Computed values

CsTlFe2Br8 (space group P-1, No. 2); r2SCAN+U+rVV10; E_f -0.94 eV/atom
Gd3Al4CmO12 (space group Pm, No. 6), 155Gd Mössbauer spectrum; r²SCAN; mean isomer shift δ with respect to a source in SmPd3 0.57 mm/s
PdGaRhO6 (space group P42nm); r²SCAN; dE_g/dP -5.0 meV/GPa; calculated slope of Eg versus the natural logarithm of volume 1.12 eV; calculated aV (lowest direct gap) 0.95 eV; logarithmic volume derivative of the magnetic moment 0.69; B 227 GPa
HfTaFe2 (space group Fm-3m, No. 225); r²SCAN; C_abs/V of a small sphere in water (400–700 nm) 10 μm²/μm³; C_abs/V of a small sphere in water (700–1350 nm) 4.9 μm²/μm³
CuAu-ordered InGaP2; r2SCAN shifted to the HSE06 gap; calculated E_onset − Eg 0.10 eV; direct-transition absorption onset at α = 10 × 10⁴ cm⁻¹ 2.89 eV; optical absorption coefficient for vertical transitions at a wavelength of 589 nm 2.7 per μm; limiting efficiency of a 0.5-micrometre-thick solar cell based on the direct absorption spectrum 24.3 %
CaMgZn (space group Pbcm, No. 57); r²SCAN; principal EFG component Vzz at the Ca site -1.20 ×10²¹ V/m²; electric field gradient asymmetry η at the calcium nucleus 0.92; Ca NQCC (absolute value) 1.18 MHz; maximum calcium nuclear quadrupole resonance (NQR) frequency 0.231 MHz; principal EFG component Vzz at the Mg site 0.94 ×10²¹ V/m²; electric field gradient asymmetry η at the magnesium nucleus 0.51
ZrNi2Si2 (space group P4/nmm); r²SCAN; bulk modulus B 188 GPa
C14H16N2S (space group P-1, No. 2); r2SCAN+rVV10; elastic stiffness C45 -0.8 GPa; elastic stiffness C46 2.3 GPa; elastic stiffness C56 -2.3 GPa